DFT results

| crystal | symmetry | method | calculated density [g/cm^3] | E_hull (compound itself excluded from the hull) [meV atom⁻¹] |
|---|---|---|---|---|
| Ti2CrMnO6 | P1, No. 1 | r²SCAN+U | 4.59 | 44 |